1. amorphous Al$_{2}$O$_{3}$ surface with F at an areal density of 7.2 atoms/nm², Cl atom (bonded to Ta, and to Al of the surface; Cl-Ta 2.72 Å, Cl-surface Al 2.31 Å) of intact adsorbed TaCl5, coverage 0.90 per nm²: r2SCAN ΔSCF on r2SCAN+rVV10 geometries (remark: its lab check passed, but had no case like this; one small patch, and a learned potential made the glass; the surface is metastable, as it has a lower form; a bond of the surface opens) chlorine 2p3/2 ionisation energy referred to the adsorbate-free surface's vacuum level after calibration against a single measured line 205.34 eV
2. amorphous In-Ga-Zn oxide (In:Ga:Zn = 1:3:6), 84 O atoms, defect-free, quenched sample 2: DFT-r2SCAN (remark: not checked against measurements; a learned potential made the glass) σ of the initial-state O 1s CLS over atoms 0.35 eV, minimum initial-state O 1s binding energy shift relative to the mean -0.87 eV, largest upward shift of the O 1s core-level binding energy from its site-averaged value (initial-state model) 0.78 eV
3. amorphous InGaZnO4, O atom (bonded to 1 In, 1 Ga and 2 Zn; 3.40 Å from the defect) at an O vacancy (charge +2; the missing O was bonded to 3 In; nearest metals In at 2.1 Å, In at 2.2 Å, In at 2.2 Å, Zn at 3.0 Å and In at 3.2 Å): HSE06 on r2SCAN geometries (remark: such values missed their lab check; a learned potential made the glass) C_Q (e²qQ/h) of ¹⁷O 2.51 MHz
4. LuRh3C in Pm-3m, r2SCAN structure: LAK resistivity–mean free path product, constant-λ approximation 99.9 ×10⁻¹⁶ Ω m²
5. pristine Cu(111), inhibitor layer of acetone (bound by acetone → C3H5O* + ½ H2), 1.48 nm² cell: r2SCAN+rVV10 (remark: this method missed its lab check on layers' densities and losses; the full layer is unfavourable at 200 °C and 100 Pa) reaction energy per added molecule from 4 to 4.7 per nm² -0.12 eV, reaction energy per added molecule from 4.7 to 5.4 per nm² 0.86 eV
6. the gas-phase dissociative electron attachment e⁻ + SFBr → SF + Br⁻: B2GP-PLYP-D3(BJ)//ωB97X-D3(BJ) (remark: not checked against measurements) thermodynamic energy threshold E$_{thr}$ at 0 K -1.04 eV
7. reaction step ScI$_{3}$* + Al(CH$_{3}$CH(CH$_{2}$)CH$_{3}$)2* → ScI$_{2}$* + Al(CH$_{3}$CH(CH$_{2}$)CH$_{3}$)2I* on Al$_{3}$Sc(111) with both Al and Sc in the terminating layer: harmonic transition-state theory on r2SCAN+rVV10//rev-vdW-DF2 (remark: the same calculation in rev-vdW-DF2 missed its lab check on barriers; an adsorbate has partly split; close to its periodic image, so may depend on the cell's size) log10 k$_{b}$ (s⁻¹ per site, unit coverages) at 300 °C 7.5
8. aqueous cleavage of the Ge-O bond of Ge(GeH3)3-OH (a cluster model of germanium) by HF with H3O⁺, 3 further explicit waters, etchant at 1 mol/L, its parts already together, associative path: ωB97M-V/SMD//B3LYP-D4 (remark: this method missed its lab check) electronic energy of the reactant complex relative to the isolated reactants -63.1 kJ mol⁻¹, electronic energy of the first transition structure (Ge–F formation accompanied by H transfer) measured from the reactants at infinite separation -53.3 kJ mol⁻¹, adduct-intermediate electronic energy measured from the reactants at infinite separation -60.5 kJ mol⁻¹, relative electronic energy of transition state 2 (Ge-O scission and H transfer, separated reactants as zero) -56.9 kJ mol⁻¹, electronic energy ΔE of the product complex referenced to the free reactants -73.0 kJ mol⁻¹
9. amorphous In$_{2}$O$_{3}$, O atom (bonded to 4 In; 3.44 Å from the defect) at an O vacancy (charge +2; the missing O was bonded to 3 In; nearest metals In at 2.2 Å, In at 2.6 Å, In at 2.7 Å, In at 3.4 Å and In at 3.7 Å): LAK on r2SCAN geometries (remark: such values missed their lab check; a learned potential made the glass; includes a lasting rearrangement of the glass) C_Q (e²qQ/h) of ¹⁷O -2.58 MHz
10. NiSi$_{2}$ in Fm$\bar{3}$m, point defect $\mathrm{In_{Si}}$: DFT-PBEsol (remark: not checked against measurements) trace of the relaxation volume tensor 8.4 Å3, rate of change of formation energy with (001) in-plane biaxial tensile strain -48 meV/%, strain coefficient of the formation energy for uniaxial stress along [100], tension positive -14 meV/%
11. rearranged, fluorinated ($\bar{1}$11) surface of monoclinic HfO$_{2}$ with fluorine on it, after exchange of 1.5 oxygen atoms per square nanometer for 2 F each, reaction O(surface) + F2(g) → 2 F(surface) + 1/2 O2(g), 1.31 nm² cell: HSE06//r2SCAN+rVV10 (remark: not checked against measurements; a rebuilt layer, which a real surface needn't reach) integral reaction energy at this coverage, averaged from zero coverage -4.46 eV
12. gaseous BH3(NHMe2), name: (dimethylamine)trihydridoboron: ωB97M-V//ωB97X-D3(BJ) ΔE for cation relaxation from the neutral equilibrium structure -1.46 eV
13. vacant N site near the interface of SiO$_{2}$ on both polar faces of GaN, 1.3 Å into the GaN from interface 1, the Ga face, (0001), of GaN against SiO2: HISS (remark: one site in one model; the defect moves or rebonds away from this site; includes a wider rearrangement of the stack; the same calculation in HSE06 missed its lab check) ε(+1/0) − E$_{VBM}$, GaN 3.21 eV, ε(0/-1) − E$_{VBM}$, GaN 3.55 eV
14. gaseous Rh(C4H6), name: (butadiene)rhodium: ωB97M-V//ωB97X-D3(BJ) (remark: a ground state's spin is unsure) energy of the optimised anion relative to the vertically formed anion -0.09 eV
15. α-cristobalite SiO2(101) with 4.9 single silanols per nm², Cl atom (in C3H7Cl3MoO; bonded to Mo; accepting an H bond from O; one of 3 alike) of the adsorbed product of the step O-MoCl4* + iPrOH → O-MoCl3(OiPr)* + HCl (earlier: MoCl5 binds at O-H and loses Cl as HCl), coverage 0.61 per nm²: r2SCAN ΔSCF on r2SCAN+rVV10 geometries (remark: its lab check passed, but had no case like this; the product may have lower forms) chlorine 2p3/2 ionisation energy referred to the adsorbate-free surface's vacuum level after calibration against a single measured line 204.43 eV
16. Pt5GaP in P4/mmm, r2SCAN structure: LAK (remark: the lattice has imaginary phonons at 295 K in one or more functionals) ballistic conductance per unit area across the (001) plane 0.213 ×10¹⁵ S/m², ballistic conductance per unit area across the (100) plane 0.187 ×10¹⁵ S/m², ballistic conductance per unit area across the (110) plane 0.192 ×10¹⁵ S/m², ballistic conductance per unit area across the (101) plane 0.202 ×10¹⁵ S/m², ballistic conductance per unit area across the (111) plane 0.198 ×10¹⁵ S/m²
17. breakdown of surface-bound CH$_{3}$NH to adsorbed CH$_{3}$ and NH fragments on (010)-oriented ScSi (Sc/Si surface termination, unit cell edges c < a < b): harmonic transition-state theory on RPBE//rev-vdW-DF2 (remark: the program warned about an electronic state) log10 k$_{b}$ (s⁻¹ per site, unit coverages) at 300 °C -2.3
18. the reaction PH2* → PH* + H* on Al/Rh-terminated RhAl(110): rev-vdW-DF2 (remark: this method missed its lab check) transition-state energy relative to the adsorbed reactant 0.41 eV
19. the aqueous cleavage of the Si-N bond of Si(OH)3-NHCH3 (a cluster model of SiCN) by F⁻, 3 further explicit waters, etchant at 1 mol/L, associative path: ωB97M-V/SMD//B3LYP-D4 (remark: this method missed its lab check) Int3 adduct free energy vs. free reactants (25 °C) 1.1 kJ mol⁻¹, TS4 Gibbs energy ΔG referenced to the separate reactants at 25 °C (Si–N bond rupture) 11.9 kJ mol⁻¹, Gibbs free energy of the product complex relative to the separated reactants at 25 °C -1.6 kJ mol⁻¹
20. gas-phase ligand exchange between SiH2I2 and AlCl3 to form SiHClI2 and AlHCl2: transition-state theory with Eckart tunneling on ωB97M-V//ωB97X-D3(BJ) (remark: not checked against measurements) log10 of the high-pressure-limit rate constant (cm³ molecule⁻¹ s⁻¹) at 100 °C -24.7, log10 of the high-pressure-limit rate constant (cm³ molecule⁻¹ s⁻¹) at 200 °C -22.8, log10 of the high-pressure-limit rate constant (cm³ molecule⁻¹ s⁻¹) at 300 °C -21.5, log10 of the high-pressure-limit rate constant (cm³ molecule⁻¹ s⁻¹) at 400 °C -20.6
21. bare W(110), reaction Mo(CO)6 → Mo(CO)5* + CO* at a full inhibitor layer of thiophene (bound by thiophene → C4H4S*; 2.7 per nm²), less one molecule per cell,, 1.48 nm² cell, gas at 10 Pa: transition-state theory on optB88-vdW//r2SCAN+rVV10 (remark: not checked against measurements; an upper limit; other bonds change too; with estimated vibrations) log10 of the net rate per site in s⁻¹ at 150 °C, ignoring competing reactions 4.2, log10 of the net rate per site in s⁻¹ at 250 °C, ignoring competing reactions 4.2, log10 of the net rate per site in s⁻¹ at 350 °C, ignoring competing reactions 4.1
22. gas-phase dissociative ionization e⁻ + Ti(OMe)4(OH2) → Ti(OMe)3(OH2) + OCH3⁺ (rearranged) + 2 e⁻: B2GP-PLYP-D3(BJ)//ωB97X-D3(BJ) (remark: not checked against measurements) thermodynamic energy threshold E$_{thr}$ at 0 K 11.25 eV
23. Ru(0001) with one fcc-bound H atom per top-layer Ru atom, C atom (bonded to 3 H and C) of intact adsorbed BuNH2, coverage 0.99 per nm²: r2SCAN ΔSCF on r2SCAN+rVV10 geometries (remark: its lab check passed, but had no case like this; the hole is probably overscreened in this small cell) C 1s XPS peak position on a Fermi-referenced binding-energy scale calibrated with one measured line 284.96 eV
24. o-phase Hf$_{0.5}$Zr$_{0.5}$O$_{2}$(100) on an amorphous SiO$_{2}$ layer, O atom (bonded to 2 Hf at 2.06 to 2.11 Å and 1 Zr at 2.14 Å; 2.7 Å from the defect's centre; 5.7 Å into the orthorhombic Hf0.5Zr0.5O2 from the interface) at an O vacancy (charge +1; spin moment 1 μB; 3.0 Å into the orthorhombic Hf0.5Zr0.5O2 from the interface) in a stack: HSE06 ΔSCF (remark: atoms' shifts narrowly missed their lab check; one small model of the interface; the alloy is an ordered stand-in; the mean of any spin-split line) O 1s core-level shift (CLS) referenced to the same atom in the defect-free cell 0.16 eV
25. tetragonal perovskite BaTiO$_{3}$, point defect $\mathrm{Sn_{Ti}}$, with the pure elements as reservoirs: rev-vdW-DF2 with HSE06 band edges (remark: the perfect host is probably unstable at 0 K; not checked against measurements) E$_{form}$ (E$_{F}$ at midgap) 4.81 eV, thermodynamically stable charge state at E$_{F}$ = E$_{VBM}$ + E$_{g}$/2 0.00 e
26. amorphous 2:1:1 indium-gallium-zinc oxide, Zn atom (bonded to 5 O at 1.93 to 2.28 Å), defect-free, quenched sample 3: HSE06 on r2SCAN geometries (remark: such values missed their lab check; a learned potential made the glass) ⁶⁷Zn NMR quadrupolar coupling parameter C_Q -20.6 MHz
27. O-vacancy defect near the interface of an amorphous Al$_{2}$O$_{3}$ film on amorphous InGaZnO$_{4}$, 2.4 Å into the amorphous InGaZnO4 from interface 1, at a site bonded to 2 Ga + 1 Zn: DFT-HSE06 (remark: one site in one model; this method missed its lab check) a$_{iso}$ (69Ga, atom with the most spin, q = +1) 1170.0 MHz
28. gaseous Rh(CO)(PMe3), name: carbonyl(trimethylphosphine)rhodium: B2GP-PLYP-D3(BJ)//ωB97X-D3(BJ) (remark: not checked against measurements) vertical IP 6.95 eV, adiabatic ionisation potential (AIP) 6.12 eV, vertical electron affinity EA_v 1.12 eV, electron affinity E(optimized neutral) − E(optimized anion) 1.53 eV, anion vertical electron detachment energy (VEDE) 2.12 eV
29. the reaction SiCH3* → CH3* + Si* on Mo(110) precovered with 12.5 C per nm², 1.12 nm² cell: optB88-vdW//rev-vdW-DF2 (remark: the same calculation in rev-vdW-DF2 missed its lab check on clean surfaces' barriers; the surface itself rearranges; the layer rearranges into a lower form than its reference; the layer has a lower arrangement that the search missed; the barrier may be too high, as the path starts above the reactants' lowest state; counts from the reactant's rearranged layer; the top may be too high, as its layer is in a higher form than the reactant's; may include a further rebuilding of the surface; the barrier may be too low, as DFT didn't follow the whole path) transition-state energy relative to the adsorbed reactant 1.79 eV
30. gaseous PhPO3H2⁻, doublet, anion of: phenylphosphonic acid: ωB97X-D3(BJ) (remark: the ion is at best metastable) zero-point vibrational energy (ZPVE) 3.321 eV
31. F_i defect in amorphous In-Ga-Zn oxide, cation ratio In:Ga:Zn = 2:2:1, at a site where it rests at charge -1 as a fluoride ion, with F bonded to In at 2.20 Å, In at 2.28 Å, Zn at 2.29 Å, Fermi level at the conduction band minimum, against ½F2: HSE06 (relaxed in HSE06) (remark: a learned potential made the glass; not checked against measurements; one site in one model) formation energy of the defect in the -1 charge state -2.94 eV
32. ordered Hf$_{0.5}$Zr$_{0.5}$O$_{2}$ in Pc, $\mathrm{Al_{Hf}}$-$\mathrm{C_{O}}$, an ordered alloy, in its lowest form at each charge: DFT-HSE06 (remark: the pair may not be bound; the supercell may bias an open shell's anisotropy; its two charges lie on unlike sites or axes; a charge isn't stable at this strain; not checked against measurements) (0/-3) charge transition level above the VBM at +2% biaxial strain in the (001) plane 3.534 eV